Pt2Mo-type Ni2V (001) surface, 3.8 Å thin film
functional: GGA-PBEsol
electronic density of states near the Fermi level (within about 0.2 eV): 2.017 states/eV per atom

calcite-type AlBO3 in #167, Ge incorporated on the B sublattice (Ge_B), 1 out of 8
functional: GGA-PBE
lattice parameter a: 4.569 Å
lattice parameter c: 14.01 Å
mean dopant-site bond length (CN = 3): 1.799 Å
atomic volume change ΔΩ/Ω0: 3.595 %